Simulation summary

O13 P2 Te4 in P21/c, No. 14
functional: r2SCAN+rVV10
bulk modulus: 50 GPa

Ga7 Na1 Sr2 in C222, No. 21
functional: r²SCAN
bulk modulus: 48 GPa